{"compound": "orthorhombic Ge4IrLa2Pd", "space_group": "Amm2", "method": "r2SCAN", "CIE L*": 73, "CIELAB a* (+ red, − green)": 0.00, "CIE b*": 2, "CIELAB chroma C*": 2}